First-principles data

## GaAl$_{2}$Sb$_{3}$ (space group P3m1, no. 156)
DFT-LDA results
volume: 28.1 Å³ per atom

## Mg2AuRh (space group P4/mmm)
r2SCAN meta-GGA results
volume: 15.8 Å³ per atom